Simulation summary

With HSE06 hybrid DFT, we obtain for Sr on C's site in 3C-SiC (F-43m) a nearest-neighbour distance d$_{NN}$ of Sr (neighbour: Si), charge +4 of 2.63 Å, a Sr off-site displacement, q = +4 of 0.15 Å, a nearest-neighbour distance d$_{NN}$ of Sr (neighbour: Si), charge +3 of 2.67 Å, a Sr off-site displacement, q = +3 of 0.11 Å, a nearest-neighbour distance d$_{NN}$ of Sr (neighbour: Si), charge +2 of 2.49 Å and a Sr off-site displacement, q = +2 of 0.92 Å.

Calculations on $\mathrm{Sr_{Si}}$ in elemental silicon with DD-RSH-CAM yield a nearest-neighbour distance d$_{NN}$ of Sr (neighbour: Si), charge -2 of 2.97 Å and a Sr off-site displacement, q = -2 of 1.20 Å.